Calculated properties

| crystal | space group | system | theory | remark | change in relaxed cleavage energy per boron atom (energy of segregation from the crystal to the cleaved surface, negative means embrittlement) [eV] | change in relaxed work of separation ΔW_sep/W_sep,0 relative to the pure crystal [%] | relaxed cleavage energy (sum over both faces) [J/m2] |
|---|---|---|---|---|---|---|---|
| TaN | P6̄m2 | decohesion at a (101̄0) layer of interstitial boron atoms, WC-type structure, 2.95 B per nm² or 1 per 4 primitive cells of the plane, neutral cell, cut between atomic planes 1.70 Å apart, with N outermost on one side and Ta on the other | PBEsol on rescaled r2SCAN geometries | not checked against measurements; may be of another magnetic state; the clean faces are a reconstruction, which may need heat to form | -2.69 | -30.5 | 2.92 |
| MoSi₂ | I4/mmm | (001) cleavage through a layer of substitutional B on Si sites, C11b structure, 2.44 B per nm² or 1 per 4 primitive cells of the plane, neutral cell, cut between atomic planes 1.33 Å apart, with Si outermost on both sides | r²SCAN | not checked against measurements | -1.17 | -9.3 | 4.47 |